Calculated properties

crystal & space group & system & method & remark & result \\
\hline
InGaZnO$_4$ (amorphous) & - & O atom (bonded to 1 In, 1 Ga and 1 Zn at 1.91 to 2.01 Å), melt-quench model no. 2, without defects & LAK on r2SCAN geometries & such values missed their lab check; a learned potential made the glass & nuclear quadrupole coupling constant C_Q of ¹⁷O 4.26 MHz \\
amorphous HfO$_2$ film surface with an areal OH density of 6.7/nm² & - & reaction O-H* + HfCp(OMe)3 → O-Hf(C5H5)(OMe)2* + MeOH (HfCp(OMe)3 = (cyclopentadienyl)trimethoxohafnium) at a full inhibitor layer of bis(dimethylamino)dimethylsilane (bound by SiMe2(NMe2)2 + H* → SiC4H12N* + C2H7N; 1.7 per nm²), less one molecule per cell,, 1.19 nm² supercell, gas pressure 10 Pa & transition-state theory on optB88-vdW//r2SCAN+rVV10 & not checked against measurements; one patch of a glass that a learned potential made; with estimated vibrations & log10(net TOF / s⁻¹) at 150 °C, without competing reactions 4.1; log10(net TOF / s⁻¹) at 250 °C, without competing reactions 4.1; log10(net TOF / s⁻¹) at 350 °C, without competing reactions 4.0 \\
amorphous SiO2 with 4.1 OH per nm² & - & reaction [C2H3O2]* + Mo(cht)(CO)3 → [C2H3O2]Mo(cht)(CO)2* + CO (Mo(cht)(CO)3 = tricarbonyl(cycloheptatriene)molybdenum) at a full inhibitor layer of acetic acid (bound by AcOH + OH* → C2H3O2* + H2O; 3.4 per nm²), less one molecule per cell,, 1.45 nm² cell & optB88-vdW//r2SCAN+rVV10 & not checked against measurements; an unconfirmed saddle; one patch of a glass that a learned potential made; the slab has a lower form & transition-state level, with the zero of energy at the separated reactants 0.68 eV; ΔE‡ (from the adsorbed state) 1.68 eV \\
free pair of neutral lutetium and osmium atoms & - & different orbitals for different spins, lowest state found & scalar-relativistic r2SCAN & - & S² expectation value at an internuclear distance of 1.6 Å 0.76; S² expectation value at an internuclear distance of 1.8 Å 0.76; S² expectation value at an internuclear distance of 2 Å 0.79 \\
dimerized Si(100)-(2×1) surface saturated with one H atom per dimer atom & - & reaction [C4H9O3P]H* + HfCl4 → [C4H9O3P]HfCl3* + HCl at a full inhibitor layer of butylphosphonic acid (bound by BuPO3H2 + H* → PC4H10O3* + H2; 5.1 per nm²), less one molecule per cell,, 1.18 nm² supercell, gas pressure 10 Pa & transition-state theory on HSE06-D3(BJ)//r2SCAN+rVV10 & not checked against measurements; from a constrained structure, not a true saddle; the products lie above the transition state; with estimated vibrations & log10(net TOF / s⁻¹) at 150 °C, without competing reactions -2.3; log10(net TOF / s⁻¹) at 250 °C, without competing reactions -1.9; log10(net TOF / s⁻¹) at 350 °C, without competing reactions -1.7 \\
clean Ru(0001) & - & O atom (bonded to C, and to Ru of the surface; one of 3 alike) of intact adsorbed tricarbonyl(1,3-cyclohexadiene)ruthenium, surface coverage 0.99 nm⁻² & RPBE ΔSCF on r2SCAN+rVV10 geometries & its lab check passed, but had no case like this; at best metastable, as a reacted form is lower & oxygen 1s electron binding energy below the Fermi level after calibration against a single experimental peak 530.89 eV \\
Sb cluster with 6 atoms on Mo(110) & - & lowest-energy structure found, unreacted with the surface & DFT (PBEsol) & the same calculation in r2SCAN+rVV10 missed its lab check; a larger cell may hold a lower, longer shape & ΔE for detaching one adatom to infinite separation on the surface -0.08 eV \\
amorphous Si$_3$N$_4$ with NH$_2$ and NH surface densities of 4.3 and 4.3 nm⁻², respectively & - & Hf atom (bonded to 4 I, and to 2 N of the surface) of intact adsorbed HfI4, surface coverage 0.86 nm⁻² & r2SCAN ΔSCF on r2SCAN+rVV10 geometries & its lab check passed, but had no case like this; one small patch, and a learned potential made the glass; the surface is metastable, as it has a lower form; its calibration, in a metal, may not carry over; at best metastable, as a reacted form is lower; less sure, as electrons probably drifted into a level that the hole pulls down; less sure for a transition metal in a compound & BE(Hf 4f7/2) relative to E$_{vac}$ of the surface prior to adsorption (single-line experimental calibration) 20.88 eV \\
tungsten & #229 & uniaxial strain ε$_{zz}$, z ⊥ (111), ε$_{xx}$ = ε$_{yy}$ = ε$_{xy}$ = 0 & RPBE & - & true tensile stress at 1.2% strain 5.54 GPa; true tensile stress at 3% strain 12.7 GPa; true tensile stress at 6% strain 22.3 GPa; true tensile stress at 9% strain 29.8 GPa; true tensile stress at 12% strain 35.1 GPa; true tensile stress at 15% strain 39.0 GPa \\